DFT results

Mg4Rh2PtAu (R-3m, #166), (10-10) face, t_film = 5.1 Å by MACE-MPA-0 (machine-learned potential) → surface energy γ 1.39 J m⁻²
Mn6CN2 (P-31m), Cl substituting for N, 1 in 6 by PBEsol → substitutional energy 4.02 eV
ScPd2In7 (I4/mmm), (100) surface, 6.8 Å film by BEEF-vdW → E_vac − EF 4.37 eV
MgCd5Te6 (P-4m2, #115), neutral v_Cd defect (site 2 of 3), supercell of 24 atoms by r2SCAN+D3(BJ) (remark: doubtful) → net magnetic moment of the simulation cell (spin only) 0.145 Bohr magnetons, maximum atom-resolved spin moment 0.071 Bohr magnetons
SrHg2InBi (C2/m) by LDA → D(E) averaged from about 0.4 eV below to about 0.4 eV above EF 0.314 states/eV per atom
CaRhAl11 (P-1), neutral Al vacancy (next to 9 Al, 2 Ca and 1 Rh), 26-atom cell, from the pure elements by optB88-vdW (remark: doubtful: it includes the strain energy of another functional's geometry) → defect formation energy 0.24 eV
BiSO3F (P21/m), (010) surface, 14.2 Å film by PBEsol → E_vac − E_VBM 6.25 eV
alpha-Li2IrO3 (C2/m), (010) surface, 12.6 Å film by r²SCAN → average distance from each atom to its closest neighbor 1.951 angstrom, height difference between the highest and lowest nuclei in the film 12.83 angstrom, closest atom–atom distance 1.716 angstrom
cobalt pyrophosphate (P2_1/c, #14), (010) face, t_film = 4.8 Å by r2SCAN+rVV10 (remark: not the ground state) → maximum atom-resolved spin moment 2.609 Bohr magnetons
Ti2IrNiCu2Al2 (P-4m2), Zn substituting for Cu (site 1 of 2), 1 in 8 by PET-OMAD-S (machine-learned potential) → substitutional energy 0.10 eV
RbZnP (P63/mmc), (11-20) surface, 6.1 Å film by HSE06 → computed Eg 1.75 eV
Ir8Si3Ge (Pm) by r²SCAN → average nearest-neighbor distance around Si (CN = 7) 2.480 angstrom, average nearest-neighbor distance around Ge (CN = 7) 2.522 angstrom
NiAu2Zn (P4mm), (110) surface, 8.1 Å film by HSE06 (remark: doubtful: it includes the strain energy of another functional's geometry) → surface energy γ 1.15 J m⁻²
Ba3Al4 (Immm, #71) by PET-MAD-S 1.6 (machine-learned potential) → Hill-averaged shear modulus GH 14.86 GPa, Young's modulus E in the Hill approximation 37.60 GPa, Poisson's ratio νH in the Hill approximation 0.265, longitudinal acoustic velocity (polycrystalline average) 3.638 km s⁻¹, speed of sound (shear waves, polycrystal) 2.057 km s⁻¹, Debye temperature ΘD from the average sound velocity 208.0 K
Fr2WOCl5 (I4mm), F substituting for O, 1 in 4 by HSE06 (remark: doubtful: it includes the strain energy of another functional's geometry) → substitutional energy -0.13 eV
La8Al2Ge (C2/m), (001) surface, 20.1 Å film by HSE06 → D(E) averaged from about 0.2 eV below to about 0.2 eV above EF 0.690 states/eV per atom